Calculated properties

CsCu3S2 (P-3m1), (0001) surface, ending in half a plane of Cs over S
functional: r2SCAN+rVV10
out-of-plane displacement of outer cesium atoms (positive away from the slab centre): -0.42 angstrom

γ-TaON(110) surface, outermost layer O, subsurface N
functional: r²SCAN
out-of-plane displacement of outer oxygen atoms (positive away from the slab centre): -0.05 angstrom

Cs2CrO4(001) surface (Pnma), outermost layer Cs, subsurface 2 O
functional: r²SCAN
out-of-plane displacement of outer cesium atoms (positive away from the slab centre): -0.10 angstrom

LiZn(SO4)F (Pnma), (001) surface, ending in 2 O over Zn
functional: r²SCAN
out-of-plane displacement of outer oxygen atoms (positive away from the slab centre): -0.01 angstrom